Calculated properties

lone Pd atom on free-standing defective graphene with a two-atom vacancy | HSE06+rVV10 on r2SCAN+rVV10 geometries (remark: not checked against measurements; leaving the opening costs more) | barrier to cross the sheet from its landing position 0.07 eV
reaction Mo(PhEt)2* → Mo(cyclo[C(CHCH3)CHCHCHCHCH])(PhEt)* + H* on Mo(110) precovered with 4.6 NH per nm², 1.75 nm² cell, PhEt: ethylbenzene | optB88-vdW//rev-vdW-DF2 (remark: the same calculation in rev-vdW-DF2 missed its lab check on clean surfaces' barriers; any barrier to entering the layer is left out) | transition-state energy referenced to the vapour-phase reactant -0.87 eV
amorphous SiO₂ with a surface OH density of 4.1 nm⁻², etch step (*O)2SiCl2 + HF(g) → (*O)SiCl2F + *OH (HF breaking the Si-O back bond; once the site has reacted with 1 HCl), at the Si that starts bonded to O at 1.60, O at 1.61, Cl at 2.02 and Cl at 2.04 Å, whose 1.61 Å bond breaks, 1.45 nm² cell | RPBE//r2SCAN+rVV10 (remark: not checked against measurements; one patch of a glass that a learned potential made; one site of one small amorphous model; the surface is metastable, as it has a lower form) | energy of adsorption before reaction (negative = favourable) -0.30 eV | product energy relative to the separated reactants -0.58 eV
the reaction NH* + O* → OH* + N* on Co(0001) | optB88-vdW//rev-vdW-DF2 (remark: the same calculation in rev-vdW-DF2 missed its lab check) | activation energy Ea (reference: reactants adsorbed separately) 1.46 eV
gas-phase protolysis Pt(MeCp)(CH3)3 + H2O2 → Pt(MeCp)(CH3)2(OOH) + CH4 | ωB97M-V//ωB97X-D3(BJ) | κ_Eck at 100 °C for the highest-lying TS 3.9 | κ_Eck at 200 °C for the highest-lying TS 2.2 | κ_Eck at 300 °C for the highest-lying TS 1.6 | κ_Eck at 400 °C for the highest-lying TS 1.4
polar orthorhombic (Pca21) Hf0.75Zr0.25O2 with Sr on 6.25% of the cation sites and compensating vacancies on 3.12% of the O sites, stress-free, one quasi-random Hf23Zr7Sr2O62 cell, single domain, axis 1 the long one and 3 along the polarization as counted from fluorite | DFT-LDA (remark: not checked against measurements) | second-order elastic constant C11 379 GPa | second-order elastic constant C22 358 GPa | second-order elastic constant C33 357 GPa | second-order elastic constant C23 122 GPa | second-order elastic constant C13 128 GPa | second-order elastic constant C12 154 GPa
the gas-phase dissociative electron attachment e⁻ + CHFCl → CHF + Cl⁻ | CCSD(T)//ωB97X-D3(BJ) (remark: not checked against measurements) | thermochemical reaction threshold ΔE(0 K) -0.17 eV
Si₀.₅Ge₀.₅(100)-(2×1) surface, each dimer atom capped by one H, etch step (*Ge)2GeF2 + HF(g) → (*Ge)GeF3 + *GeH (HF breaking the Ge-Ge back bond; once the site has reacted with 1 HF), 1.22 nm² cell | transition-state theory on ωB97M-V//r2SCAN+rVV10 (remark: r2SCAN+rVV10 missed its lab check on barriers; one random arrangement of the alloy) | log10 of the reaction rate per free site (s⁻¹) from the gas at 1 Torr and 25 °C -24.0 | log10 of the reaction rate per free site (s⁻¹) from the gas at 1 Torr and 250 °C -12.4 | log10 of the reaction rate per free site (s⁻¹) from the gas at 1 Torr and 600 °C -6.1 | log10(k/s⁻¹) from the adsorbed state at 25 °C -21.0 | log10(k/s⁻¹) from the adsorbed state at 250 °C -6.6 | log10(k/s⁻¹) from the adsorbed state at 600 °C 1.1
gaseous ZnMe(tBu), name: (tert-butyl)(methyl)zinc | r2SCAN-D4//ωB97X-D3(BJ) (remark: this method's mean absolute error is over its lab check's limit) | vertical IP 8.06 eV
tetragonal (P4mm) PbTiO₃(001) sandwiched between short-circuited Cu(001) electrodes, 17 cation planes thick, ending in PbO, fcc Cu strained to fit the film, abrupt single-domain model | r2SCAN+rVV10 (remark: not checked against measurements; the electrode is strained by up to 8.7%; a band edge is near the Fermi level in r2SCAN+rVV10, so carriers may spill into the film) | Pz(E = 0) of the mid-film structure 77.3 μC/cm² | D at the film center 75.4 μC/cm²
a-InGaZnO₄ obtained at a quenching rate of 3 K ps⁻¹, In atom (with a share of the trapped electrons; neighbours O at 2.14, 2.31 and 2.35 Å; nearest metal Zn at 2.77 Å; 2.56 Å from the defect) at interstitial H (charge -1; as a hydroxyl; nearest metals Ga at 2.4 Å, In at 2.6 Å, Ga at 2.7 Å, Ga at 2.9 Å and Zn at 3.1 Å) | r2SCAN meta-GGA (remark: such values missed their lab check, which had only other elements; a learned potential made the glass; metals trap two of the electrons, and in HSE06 such forms are almost never as stable as charge +1) | C_Q(¹¹⁵In) -283 MHz | ηQ 0.65
elementary step CH₃CH(CH₃)N* + * → CH₃C(CH₃)N* + H* on NiSi₂(111) with Si termination | harmonic transition-state theory on rev-vdW-DF2 (remark: this method missed its lab check on barriers) | decadic logarithm of the forward rate coefficient in s⁻¹ at 200 °C 9.3 | decadic logarithm of the forward rate coefficient in s⁻¹ at 300 °C 10.1 | decadic logarithm of the forward rate coefficient in s⁻¹ at 400 °C 10.6 | log10 of the reverse rate coefficient in s⁻¹ per surface site at 300 °C, for unit coverages of the reacting species 4.9
an isolated pair of neutral B and Ta atoms, lowest electronic state found, relative to the separate atoms | scalar-relativistic CCSD(T) (remark: not checked against measurements; lacks spin-orbit coupling, which matters here) | interatomic potential at 0.7 Å 186.8 eV | interatomic potential at 0.8 Å 110.4 eV | interatomic potential at 0.9 Å 65.71 eV | interatomic potential at 1 Å 39.51 eV | interatomic potential at 1.1 Å 23.88 eV | interatomic potential at 1.2 Å 14.06 eV
V_O with added N near the a-Al₂O₃/a-InGaZn₄O₇ interface, 0.2 Å into the amorphous Al2O3 from interface 1 | HISS (remark: one site in one model; the same calculation in HSE06 missed its lab check) | E(+1/-1) − EV, with EV of amorphous InGaZn₄O₇ 1.67 eV
acid dissociation [Hf(OH)₃(H₂O)₄]⁺(aq) ⇌ [Hf(OH)₄(H₂O)₂](aq) + H₂O + H⁺(aq) | PBE0-D3(BJ)/SMD//B3LYP-D4 with no outer waters and a literature proton hydration energy (remark: the same calculation in ωB97M-V/SMD missed its lab check; the method's mean absolute error on like measurements is 4.1 log units) | acidity constant pK_a at 25 °C 1.3
isolated neutral Zr–Cs diatomic system, lowest electronic state found, head-on collision, by centre-of-mass energy | scalar-relativistic CCSD(T) (remark: not checked against measurements; less sure, as one determinant describes the pair poorly) | r_min(E = 1 eV) 2.453 Å | r_min(E = 3 eV) 2.210 Å